Calculations on TiPd2Zn3 (#99) with HSE06 (remark: doubtful: it includes the strain energy of another functional's geometry) yield an E_f of -0.5 eV per atom.

With SG4, we obtain for neutral interstitial Sn (Sn_{i}) in CoSn8 (#157) (27-atom cell) a DOS within ~0.4 eV of E_F of 0.463 states/eV per atom.

Calculations on a neutral Li vacancy (V_{Li}) in half-Heusler lithium magnesium nitride (48-atom cell, from the pure elements) with r2SCAN yield an E_f of 2.2 eV.

With HSE06, we obtain for a neutral K vacancy (V_{K}) (site 1 of 2) in K2TlSbCl6 (#146) (30-atom cell) a calculated widest gap in the density of states around E_F of 2.449 eV and a calculated energy separation between the highest filled and lowest empty states of 0.000 eV.

Calculations on a (100)-oriented surface of ZnO (zinc oxide) (#87) (8.2 Å film) with WC (remark: doubtful: it includes the strain energy of another functional's geometry) yield a surface energy per unit area of 0.8 J m⁻².

Calculations on BeZnS2(010) (#31) (21.7 Å film) with PET-OMat-S (machine-learned potential) yield a surface energy per unit area of 0.5 J m⁻².

Calculations on Hg on the Zn site (Hg_{Zn}) (site 1 of 2) in Sr2Zn2As3 (#12) (1 in 12) with r2SCAN yield a lattice parameter a of 16.33 angstrom, a unit cell dimension b of 4.304 angstrom, a lattice parameter c of 12.00 angstrom, a ⟨d_NN⟩ (dopant site, 4-fold coordination) of 2.736 angstrom and a volume change per atom of 0.915 %.

Calculations on RuCo2Cu2Al5 (#38) with PBEsol yield a Poisson's ratio ν_H in the Hill approximation of 0.296, a v_L (polycrystal) of 6.553 km s⁻¹, a transverse sound velocity v_t of the polycrystalline aggregate of 3.528 km s⁻¹ and a Debye temperature from elastic wave velocities of 508.1 K.

Calculations on the (11-20) surface of SrNiTeO6 (P312) (10.0 Å film) with r2SCAN (remark: doubtful: the cells may be in different spin or electronic states, so their differences needn't come from the stated change) yield a surface energy per unit area of 1.5 J m⁻².

Calculations on Mn on the In site (Mn_{In}) in InBi (indium bismuthide) (#129) (1 in 16) with HSE06 (remark: doubtful: it relaxed to a cell whose proportions differ from the given one's by over 8%) yield an energy of substitution of 0.5 eV.

With r2SCAN+rVV10, we obtain for a neutral Rh vacancy (V_{Rh}) (site 2 of 2) in NbMnRh6 (#123) (32-atom cell, from the pure elements) (remark: doubtful: it includes the strain energy of another functional's geometry) an E_f of 2.6 eV.

With r2SCAN, we obtain for the (100) surface of CdZn4S3Se2 (I-4m2) (3.9 Å film) a surface energy per unit area of 0.4 J m⁻².

Calculations on Ca on the Mg site (Ca_{Mg}) (site 1 of 2) in Mg3CrPt12 (#123) (1 in 6) with PET-OMat-S (machine-learned potential) yield an energy of substitution of 0.3 eV.

With HSE06, we obtain for Ba4As (#221) a bulk elastic modulus of 17 GPa.

With r2SCAN-L, we obtain for As substituting for Te (site 3 of 3) in Hf2TiSe3Te3 (P3m1) (1 in 12) a DOS within ~0.4 eV of E_F of 0.221 states/eV per atom.

With PBEsol, we obtain for CSnPb2 (Pmn21) a DOS within ~0.4 eV of E_F of 0.420 states/eV per atom.

With r2SCAN, we obtain for a neutral Te-on-S antisite (site 3 of 3) in Pd4Te5S3 (P3m1) (36-atom cell) a DOS within ~0.4 eV of E_F of 0.435 states/eV per atom.

With r2SCAN+D4, we obtain for AlSiS3 (#162) an E_f of -1.0 eV per atom.

Calculations on ScPd2Zn3 (#191) with r2SCAN yield a lattice parameter a of 5.075 angstrom and a lattice parameter c of 4.303 angstrom.

With SG4, we obtain for Cd on the Pd site (Cd_{Pd}) in PdAuAgIn (#119) (20% Cd) a DOS within ~0.4 eV of E_F of 0.337 states/eV per atom.

With HSE06, we obtain for In2TeMoO8(010) (#65) (3.5 Å film) an ionization potential of 4.9 eV.

With HSE06, we obtain for the (11-20) surface of BaLaAu2Sn2 (P-3m1) (4.8 Å film) an E_vac − E_F of 3.3 eV.

Calculations on a thin film exposing the (001) face of Fe2AgS3 (about 11 Å thick) with PBEsol+DMFT yield a largest paramagnetic-state d-shell local moment at long times of 2.212 μB and a maximum short-time (τ = 0) d-shell moment of 2.587 μB.

Calculations on ordered Cd0.2Hg0.8Se0.2Te0.8(010) (#44) (6.8 Å film) with PBEsol yield a calculated energy gap of 0.6 eV.

With r2SCAN, we obtain for NbV4Mn5(101) (#123) (5.6 Å film) a surface energy per unit area of 3.6 J m⁻².

Calculations on a neutral Ni vacancy (V_{Ni}) (site 1 of 3) in La2Ni4AgP3 (#115) (30-atom cell) with PBEsol yield an average outward displacement of the defect's nearest neighbors of 0.104 angstrom and a maximum host-atom displacement of 0.181 angstrom.

With rMS-RPBEl, we obtain for CaMgCu2P2(11-20) (#164) (7.9 Å film) an EA of 2.9 eV.

With PBEsol, we obtain for La2Ni2GeAs (Amm2) a DOS within ~0.4 eV of E_F of 0.720 states/eV per atom.

Calculations on SrPtZn (#62) with r2SCAN+SOC yield a DOS within ~0.4 eV of E_F of 0.334 states/eV per atom.

With HISS, we obtain for Cu substituting for Pd in PdTe2 (P-3m1) (1 in 9) a DOS within ~0.4 eV of E_F of 0.361 states/eV per atom.

With LDA, we obtain for S on the P site (S_{P}) in ordered CaNi2P0.5As1.5 (#115) (1 in 4) (remark: doubtful: it includes the strain energy of another functional's geometry) an energy of substitution of -0.2 eV.

With r2SCAN+D3(BJ)-ATM, we obtain for Cu on the Pt site (Cu_{Pt}) in Sr2CaPt6PdB2 (#12) (1 in 18) a DOS within ~0.4 eV of E_F of 0.244 states/eV per atom.